Simulation summary

According to r²SCAN with spin–orbit coupling, CsAg$_{3}$Se$_{2}$ (space group C2/m, No. 12) (remark: The undoped crystal's own electrons and holes change the coefficient by 10 μV/K or more up to 10¹⁸ per cm³ at 600 K and up to 10¹⁹ at 900 K, and the second set's often at heavier doping and lower temperature too. Those values, of which some even have their sign reversed, hang on the gap, and on giving electrons and holes the same relaxation time. r2SCAN usually makes a gap too narrow. HSE06 gives these bands a gap of 0.94 eV) has an intrinsic S at 300 K of -414 μV/K, an intrinsic S at 600 K of -228 μV/K and an intrinsic S at 900 K of -163 μV/K.
According to r2SCAN meta-GGA, CdS (space group P63mc) (remark: signs depend on the cell's orientation) has a nonlinear optical coefficient d$_{33}$ of 14.5 pm/V and a nonlinear optical coefficient d$_{31}$ of -7.68 pm/V.
According to r2SCAN meta-GGA, NaGaSiO4 (space group P63) has a Raman shift Δν̃ of the most intense peak of 464 1/cm, an area % of the strongest Raman peak of 56, a Raman efficiency dS/dΩ of the most intense line of 70 ×10⁻⁹ per cm per sr, a sum of the scattering efficiencies of all Raman lines of 130 ×10⁻⁹ per cm per sr and a mean optical dielectric constant of 2.57.
According to r²SCAN+rVV10, 4H-stannic selenide (T = 300 K) has a phonon frequency at 50% of cumulative κ$_{lat}$ (grain size 100 nm) of 67 1/cm and a phonon frequency at 90% of cumulative κ$_{lat}$ (grain size 100 nm) of 126 1/cm.
At the r²SCAN with spin–orbit coupling level, MgNb$_{4}$O$_{10}$ (space group P1, No. 1) (remark: The undoped crystal's own electrons and holes change the coefficient by 10 μV/K or more up to 10¹⁹ per cm³ at 600 K and up to 10²⁰ at 900 K, and the second set's often at heavier doping and lower temperature too. Those values, of which some even have their sign reversed, hang on the gap, and on giving electrons and holes the same relaxation time. r2SCAN usually makes a gap too narrow. HSE06 gives these bands a gap of 1.26 eV) shows a 300 K conductivity-to-relaxation-time ratio (undoped) of 0.00013 ×10¹⁸ per Ω m s, a 600 K conductivity-to-relaxation-time ratio (undoped) of 0.070 ×10¹⁸ per Ω m s and a 900 K conductivity-to-relaxation-time ratio (undoped) of 0.65 ×10¹⁸ per Ω m s.
At the HSE06 with spin–orbit coupling level, electron carriers in Rb$_{2}$TiF$_{6}$ (rubidium hexafluorotitanate(IV)) (space group P6$_{3}$mc, No. 186) (remark: The electrons are so heavy that they may hop rather than move in bands, which the calculation assumes) shows a S (300 K, doping 1e+18 cm⁻³) of -899 μV/K, a S (300 K, doping 1e+19 cm⁻³) of -701 μV/K, a S (300 K, doping 1e+20 cm⁻³) of -502 μV/K and a S (300 K, doping 1e+21 cm⁻³) of -302 μV/K.
According to r2SCAN meta-GGA, sillenite-type bismuth silicon oxide (remark: signs depend on the cell's orientation) has a r41 (electronic contribution) of -0.18 pm/V.
According to r²SCAN+U, MnP$_{2}$O$_{7}$ (space group P2$_{1}$, No. 4) (T = 600 K) has a phonon thermal conductivity in the a direction inside one 100 nm grain of 2.9 W/m·K, a κ$_{L}$ ∥ b (within one 100 nm grain) of 1.9 W/m·K and a lattice contribution to the thermal conductivity along c within one grain of size 100 nm of 2.3 W/m·K.